Calculated properties

- Al7 B1 N8 in P3m1, No. 156: HSE06@PBE theoretical band gap 5.4 eV
- yttrium nitride in Fm-3m, No. 225, on the lattice of InN: hybrid DFT (HSE06) (remark: doubtful: the step to a band edge, which was taken from another method's bands, may not hold here) theoretical band gap 0.9 eV; vs expt.: unstrained YN (Fm-3m): band gap 1.5 eV
- Cu3CTe in Amm2, on the lattice of Cu3CSe: WC theoretical band gap 0.0 eV
- N2 O1 Ti1 Zr1 in Cm, No. 8, -0.8% uniaxial strain along [100]: DFT (PBEsol) theoretical band gap 1.2 eV
- Li-Zn compound LiZn in P4/mmm, No. 123: DFT (LDA) theoretical band gap 0.0 eV
- Ge1 N8 Si4 Zr1 in Pm, No. 6, +3% uniaxial strain along [001], other dimensions held: HSE06@PBE theoretical band gap 3.6 eV
- Hf6O in P-31c, +1% biaxial strain in the (0001) plane: DFT (r2SCAN) theoretical band gap 0.0 eV
- cadmium tin phosphide chalcopyrite: HSEsol theoretical band gap 1.1 eV; vs expt.: band gap 1.16 eV (chalcopyrite)
- arsenolamprite (arsenic): hybrid DFT (HSE06) theoretical band gap 0.0 eV; vs expt.: band gap 0.3 eV (black arsenic, direct, bulk)
- Pt-Cu compound PtCu5 in R-3m, No. 166: TPSS theoretical band gap 0.0 eV
- rutile HfO2 in P42/mnm, +3.6% biaxial strain in the (001) plane: TPSS theoretical band gap 3.8 eV; vs expt.: unstrained HfO2 (phase not stated): band gap 6.0 eV
- S7 Se1 Ti1 W3 in P3m1, No. 156: PBE+D3(BJ) theoretical band gap 0.0 eV
- Ag2 O5 Si2 in P2, No. 3: HSE06@PBE theoretical band gap 2.7 eV
- gallium aluminum arsenide Ga2AlAs3 in Imm2, No. 44, +1.6% uniaxial strain along [010], other dimensions held: HSE06@PBE theoretical band gap 1.2 eV
- ordered Na0.5Li0.5GaSe2 in C2221, No. 20, +1.5% uniaxial strain along [010]: B3LYP theoretical band gap 3.2 eV
- tantalum tungsten oxide TaWO4 in Pmn21, No. 31: HSEsol theoretical band gap 0.0 eV
- lead scandium bismuth oxide Pb2ScBiO6 in P4/mmm, No. 123, at 3 GPa: DFT (PBE) (remark: doubtful: the gap is so narrow that the bands may be crossed or inverted) theoretical band gap 0.0 eV
- anatase-type zirconium dioxide, +1% uniaxial strain along [001]: DFT (PBE) theoretical band gap 3.8 eV; vs expt.: unstrained ZrO2 (phase not stated): band gap 5.6 eV
- ordered K0.5Rb0.5SnI3 in P4/mmm, No. 123: hybrid DFT (HSE06) theoretical band gap 1.0 eV
- S4 Se2 Sn3 in Cm, No. 8, -0.75% biaxial strain in the (001) plane: r2SCAN+D3(BJ) theoretical band gap 1.3 eV
- titanium tungsten carbide Ti3W3C5 in Cm, No. 8: DFT (PBEsol) theoretical band gap 0.0 eV
- wurtzite BeO in P63mc: revPBE+D3(BJ) theoretical band gap 7.6 eV; vs expt.: band gap 10.6 eV
- Ru-Fe-Pt compound RuFe2Pt in P4/mmm, No. 123, +1% biaxial strain in the (001) plane, other dimensions held: optB88-vdW theoretical band gap 0.0 eV
- Ti-Ta-Co compound TiTa2Co9 in P4/mmm, No. 123, at 7.5 GPa: WC theoretical band gap 0.0 eV
- Ba1 O1 Se1 Sr1 in P4/mmm, No. 123, at 6 GPa: hybrid DFT (HSE06) theoretical band gap 2.7 eV
- monoclinic sodium carbonate, +2.4% biaxial strain in the (001) plane: DFT (PBE) theoretical band gap 3.8 eV
- hafnium tin oxide HfSnO4 in R-3m, No. 166, at 7.5 GPa: HSE06@PBE theoretical band gap 4.1 eV
- Li-Rh-In compound LiRhIn2 in Fm-3m, No. 225: revPBE theoretical band gap 0.0 eV
- T2-MgAl2C2 in P-3m1, No. 164, +2.4% biaxial strain in the (0001) plane: HSE06@PBE theoretical band gap 2.4 eV
- BAlSb2 in P-4m2, +2.4% uniaxial strain along [110], other dimensions held: r2SCAN+D3(BJ) theoretical band gap 0.0 eV
- ordered Si2.5Sn0.5C2 in R3m, No. 160: r2SCAN+rVV10 theoretical band gap 0.0 eV
- NaCl-type tin(II) telluride, +2.4% uniaxial strain along [110], other dimensions held: B3PW91 (remark: doubtful: the run may have ended in a false, metastable or unconverged electronic or spin state) theoretical band gap 0.0 eV; vs expt.: unstrained SnTe (NaCl type, Fm-3m): band gap 0.3 eV